Computed values

Calculations on ThTlAuS₃ (Cmcm) with PBEsol yield an electron band mass of 0.53 m0.
With mTASK, we obtain for Al₂Si₂P₃Br₃ (P31m) an electron band mass of 0.77 m0.
Calculations on Cu₂HgSiSSe₃ (Cm) with r2SCAN yield an electron band mass of 0.09 m0.
With EV93, we obtain for YNbO₄ (P2/c) an electron band mass of 2.06 m0.
With HISS, we obtain for La2Ti2O7 (C2/m) an electron band mass of 1.93 m0.
Calculations on LiMgH₃ (R-3) with LAK yield an electron band mass of 0.52 m0.
Calculations on FrPbCO3F (P-6m2) with LDA yield an electron band mass of 0.50 m0.
With LDA, we obtain for LiNbRhIn (F-43m) (remark: doubtful) an electron band mass of 0.29 m0.
With r2SCAN+D3(BJ), we obtain for Al₃InSe₁₀ (P1) an electron band mass of 0.90 m0.
With LDA, we obtain for PbMn₂Br₆ (C2/m) (remark: doubtful) an electron band mass of 1.65 m0.
With r2SCAN, we obtain for InGa₂Al₂P₅ (Cm) (remark: doubtful) an electron band mass of 0.36 m0.
Calculations on an ultrathin sheet of SiC (R3m) (2-layer) with rVV10 yield an electron band mass of 0.52 m0.
Calculations on MgCdHgS₃ (Imm2) with r2SCAN+rVV10+SOC yield an electron band mass of 0.17 m0.
With r2SCAN, we obtain for KInSbH (R3m) an electron band mass of 0.09 m0.
With HSE06, we obtain for K₄AgAu₃C₈ (Fmmm) an electron band mass of 0.41 m0.
Calculations on Pb₂TeO₅ (C2/m) with PBEsol yield an electron band mass of 0.61 m0.
Calculations on HfP₂O₆ClF (P3m1) with LDA (remark: doubtful) yield an electron band mass of 1.01 m0.
With r2SCAN, we obtain for AgAlSeSO₈ (Cm) an electron band mass of 0.58 m0.
Calculations on LiZn₂GaSe₄ (I-42m) with TASK yield an electron band mass of 0.24 m0.
With TASK, we obtain for Pb₄CdS₃Se₂ (I4mm) an electron band mass of 0.22 m0.
Calculations on a sheet of WSSe (Pnma) (1 layer) with rVV10 yield an electron band mass of 0.34 m0.
Calculations on a sheet of Pd2GeO6 (C2/m) (2 layers) with r2SCAN+D3(BJ)-ATM yield an electron band mass of 1.16 m0.
Calculations on CsK₂Br₃ (P-3m1) with PBEsol yield an electron band mass of 0.37 m0.
Calculations on Cs₂Cd₂SPo₂ (C2/m) with PBEsol yield an electron band mass of 0.14 m0.
Calculations on LaHCl₂ (Cmcm) with PBEsol+D3(BJ) yield an electron band mass of 1.86 m0.
With PBEsol, we obtain for CsRb₄Br₅ (Immm) an electron band mass of 0.37 m0.
Calculations on CsRbIn2O2 (Cm) with HSE03+SOC yield an electron band mass of 0.46 m0.
Calculations on orthorhombic perovskite MgTiO₃ (Pnma) with r2SCAN yield an electron band mass of 0.98 m0.
Calculations on MgZn₃Mo₄O₁₆ (C2) with r2SCAN yield an electron band mass of 1.32 m0.
With r2SCAN+D3(BJ), we obtain for MgMoO₄ (C2/c) an electron band mass of 2.61 m0.
With HSE06, we obtain for MgAg₂SiS₄ (I-42m) an electron band mass of 0.25 m0.
Calculations on Ag₂Ga₂STe₃ (C2) with OFR2 yield an electron band mass of 0.08 m0.